formula & symmetry & case & functional & remark & vacuum work function [eV] \\
\hline
Mg2RuIn & P63/mmc & (0001) surface, 4.2 Å film & PBEsol & - & 3.35 \\
ThCr2Si2-type BaRu2As2 & - & (1 0 1) slab, 11.8-Å-thick slab & rev-vdW-DF2 & - & 4.33 \\
Cu2 Ti1 & No. 63 & (0 1 0) slab, 9.0-Å-thick slab & LDA & - & 4.77 \\
Al2 Ni1 Pd3 Zr2 & No. 156 & (11-20) slab, 4.2-Å-thick slab & SOGGA & - & 4.36 \\
Ag2CuIn4 & C2/m & (110) surface, 12.2 Å film & r²SCAN & - & 4.10 \\
Ba3 La1 S4 & No. 13 & (0 1 0) slab, 8.7-Å-thick slab & PBEsol & - & 1.72 \\
As1 Ni1 Sb1 & No. 31 & (0 1 0) slab, 9.8-Å-thick slab & r²SCAN & doubtful & 4.56 \\
Al4 Cu1 Ni2 Pt1 & No. 99 & (1 1 0) slab, 8.2-Å-thick slab & r²SCAN & - & 4.79 \\
Au2 Ba8 P1 & No. 12 & (1 0 0) slab, 13.2-Å-thick slab & r²SCAN & - & 2.41 \\
TiNb2Mo3 & P4/mmm & (110) surface, 4.5 Å film & HSE06 & - & 4.50 \\
As1 Co1 V1 & No. 62 & (0 0 1) slab, 3.4-Å-thick slab & PBEsol & - & 4.27 \\
In4S2Se3Te & Pm & sheet, 2 layers & PBEsol+D3 & doubtful & 5.70 \\
In3 Sc2 & No. 83 & (1 0 0) slab, 10.6-Å-thick slab & HISS & - & 3.91 \\
Ba2 Bi2 Sn1 & No. 127 & (1 0 0) slab, 12.6-Å-thick slab & r²SCAN+SOC & - & 2.78 \\
C1 Fe1 Ge2 Mn1 Sc2 & No. 8 & (0 1 0) slab, 7.3-Å-thick slab & LDA & - & 4.09 \\
Ni2 Pd1 Sn4 & No. 12 & (1 1 0) slab, 7.8-Å-thick slab & HSE06 & - & 4.63 \\
Ir5 Mg1 Sc6 & No. 71 & (0 0 1) slab, 13.7-Å-thick slab & HSE06 & - & 3.73 \\
Cu2 Hf3 Ru1 & No. 123 & (1 1 0) slab, 9.1-Å-thick slab & r²SCAN & - & 4.17 \\
Y3ZnGa3Ge2 & P-62m & (10-10) surface, 12.2 Å film & PBEsol & - & 3.08 \\
Bi1 Mg5 & No. 155 & (10-10) slab, 6.4-Å-thick slab & HSE06 & doubtful & 3.42 \\
Co3 Fe1 Ga2 & No. 123 & (1 0 1) slab, 5.4-Å-thick slab & r²SCAN & - & 4.18 \\
Al2 Fe3 & No. 43 & (0 1 0) slab, 12.3-Å-thick slab & r²SCAN & doubtful: a label or description may not fit the structure that was computed & 4.36 \\
Fe4Pd3Ni & C2/m & (010) surface, 4.1 Å film & HSE06 & doubtful & 4.25 \\
inverse trirutile WV2O6 & - & (1 0 0) slab, 7.0-Å-thick slab & r²SCAN & doubtful: the run may have ended in a false, metastable or unconverged electronic or spin state & 5.49 \\
Ca2Cu4SiGe & P-3m1 & (10-10) surface, 3.5 Å film & PBEsol+D3 & doubtful & 3.54 \\
Au1 Co2 Sc4 & No. 166 & (0001) slab, 21.3-Å-thick slab & PBEsol & - & 2.75 \\
Al2 Cu4 Ni1 & No. 8 & (0 1 0) slab, 3.6-Å-thick slab & LDA & - & 4.65 \\
Cu1 Pt2 & No. 139 & (0 0 1) slab, 11.2-Å-thick slab & SCAN+rVV10 & - & 5.92 \\
Nb8Au & I4/mmm & (101) surface, 6.4 Å film & r²SCAN+SOC & - & 3.70 \\
Sn1 Ti1 V1 & No. 139 & (0 0 1) slab, 21.4-Å-thick slab & HSE12s & - & 4.24 \\
Ru1 Sn2 & No. 140 & (1 0 0) slab, 9.5-Å-thick slab & PBEsol & - & 4.34 \\
SrMgIn3 & I-4m2 & (100) surface, 7.0 Å film & SCAN+rVV10 & - & 3.89 \\